Computed values

* C54-TiSi2(111) contact on Si(001) with Zr_Ti at the interface, 1.12×10¹⁴ per cm²: r²SCAN (remark: an idealized interface; this method failed its lab check) segregation energy from bulk C54-TiSi2 -0.77 eV, change in electron barrier height upon doping -0.02 eV
* BaNiF6(11-20) on AlSb(100): r2SCAN+rVV10 with HSE06 band edges VBO (BaNiF6 relative to AlSb) -3.58 eV, CBO (BaNiF6 relative to AlSb) -1.15 eV